First-principles data

- CH3CHCH2* → CH3CCH2* + H* on the Al-terminated RuAl(100) surface: harmonic transition-state theory on r2SCAN+rVV10//rev-vdW-DF2 (remark: the same calculation in rev-vdW-DF2 missed its lab check on barriers) base-10 logarithm of the forward reaction rate constant in s⁻¹ at 200 °C 4.4, base-10 logarithm of the forward reaction rate constant in s⁻¹ at 300 °C 5.8, base-10 logarithm of the forward reaction rate constant in s⁻¹ at 400 °C 6.8, log₁₀(k_−1/s⁻¹), reverse step, per site with θ = 1 for each reacting adsorbate, T = 300 °C 8.7, log10 of the reactive sticking probability at 300 °C -5.3
- (2×2)-O_hcp/Ru(0001) at θ_O = 0.25, Ta atom (bonded to 5 N) of intact adsorbed Ta(NMe2)5, coverage 0.99 per nm²: r2SCAN on r2SCAN+rVV10 geometries ground-state partial charge on Ta from Bader analysis 2.57 e, QTAIM charge of Ta in the presence of the core hole, including the hole's charge 2.22 e, Bader electron gain ΔN of the adsorbate in response to core ionization (overestimates the transferred charge) 0.68
- an adlayer of CH3O on Si-terminated HfSi(210) (axes b < c < a), 1.07 nm² cell: r2SCAN+rVV10//rev-vdW-DF2 (remark: not checked against measurements) ΔEf per adsorbate at θ = 0.9 nm⁻² (ref. CH4(g), H2O(g), H2(g)) -0.28 eV, ΔEf per adsorbate at θ = 1.9 nm⁻² (ref. CH4(g), H2O(g), H2(g)) -0.29 eV, ΔEf per adsorbate at θ = 3.7 nm⁻² (ref. CH4(g), H2O(g), H2(g)) -0.25 eV, ΔEf per adsorbate at θ = 5.6 nm⁻² (ref. CH4(g), H2O(g), H2(g)) -0.08 eV, ΔEf per adsorbate at θ = 7.5 nm⁻² (ref. CH4(g), H2O(g), H2(g)) 0.02 eV
- Co(0001) slab with a CO adsorbate layer, 0.85 nm² cell: optB88-vdW//rev-vdW-DF2 (remark: not checked against measurements) integral adsorption energy per adsorbate at 1.2 nm⁻² (negative if bound) -1.71 eV, integral adsorption energy per adsorbate at 4.7 nm⁻² (negative if bound) -1.75 eV, integral adsorption energy per adsorbate at 7.1 nm⁻² (negative if bound) -1.75 eV, integral adsorption energy per adsorbate at 9.4 nm⁻² (negative if bound) -1.75 eV, integral adsorption energy per adsorbate at 10.6 nm⁻² (negative if bound) -1.64 eV, integral adsorption energy per adsorbate at 11.8 nm⁻² (negative if bound) -1.58 eV
- perovskite SrTiO3, (110) film at -2% biaxial strain, space group Imm2, pseudocubic axes a ≤ b: PBEsol (remark: not checked against measurements; functionals disagree on whether it's polar; omits the quantum motion that keeps real SrTiO3 non-polar) average polar displacement of Ti along a 0.034 Å, polar displacement parallel to b averaged over titanium sites 0.035 Å, c component of the average Ti polar displacement 0.000 Å
- wurtzite Al0.75Sc0.25N with Hf on 8.33% of the cation sites and C on 8.33% of the anion sites, stress-free, one quasi-random Al32Sc12Hf4C4N44 cell, single domain: LDA (remark: the same calculation in r2SCAN+rVV10 missed its lab check) d33 26.6 pm/V, d31 -9.5 pm/V, d15 -2.3 pm/V, d33,f (clamped film, along c) 13.92 pm/V
- β-carborundum, Co_i center, in the lowest form on its migration path: PBEsol (remark: not checked against measurements) V_rel (q = 0) 8.1 Å³
- AlMe3 adsorbed on bare hexagonal La2O3(0001), coverage 0.83 per nm², intact: HSE06-D3//r2SCAN+rVV10 (remark: not checked against measurements) E(adsorbate/surface) − E(surface) − ½E(Al2Me6) -2.29 eV
- Sr2Bi3 in Pnna, r2SCAN structure, axes c < b < a: r2SCAN with spin–orbit coupling + Boltzmann transport with a constant mean free path (remark: the same calculation in r2SCAN missed its lab check; without dispersion, so weakly bound layers or chains may lie too far apart; so anisotropic that a polycrystal's value can lie far from the mean) 295 K ordinary Hall coeff. (low field, B along a, − for electrons, + for holes) 5.29 ×10⁻¹⁰ m³/C, low-field Hall coefficient R0 for H ∥ b at T = 295 K -17.2 ×10⁻¹⁰ m³/C, weak-field ordinary Hall constant at 295 K for a c-axis field (positive if hole-like) -21.5 ×10⁻¹⁰ m³/C, directional mean of the ordinary Hall coefficient for ωcτ ≪ 1 at 295 K (RH < 0 for electrons) -11.1 ×10⁻¹⁰ m³/C
- an isolated pair of neutral K and Zn atoms, lowest electronic state found, the interaction energy over the bare nuclei's repulsion: scalar-relativistic r2SCAN (remark: not checked against measurements) screening function of the repulsive pair potential at 1.1 Å 0.00764, screening function of the repulsive pair potential at 1.2 Å 0.00562, screening function of the repulsive pair potential at 1.3 Å 0.00416, screening function of the repulsive pair potential at 1.4 Å 0.00312, screening function of the repulsive pair potential at 1.5 Å 0.00238, screening function of the repulsive pair potential at 1.6 Å 0.00186
- clean W(110), inhibitor layer of isopropanol (bound by iPrOH → C3H7O* + ½ H2), 1.48 nm² cell, 0.7 molecules per nm²: r2SCAN+rVV10 mean oxygen-tungsten bond length to the surface 2.19 Å, mean Bader charge of the largest adsorbed fragment of a molecule -0.66 e, change in the cell's dipole moment from the uninhibited surface (positive if its positive end points outward) 0.52 e Å
- wurtzite-type AlN with scandium on 16.7% of the cation sites, filling adjoining basal planes sequentially, stress-free, Al40Sc8N48 cell, single domain: LDA elastic stiffness constant C11 347 GPa, elastic stiffness constant C12 138 GPa, elastic stiffness constant C13 127 GPa, elastic stiffness constant C33 303 GPa, elastic stiffness constant C44 90 GPa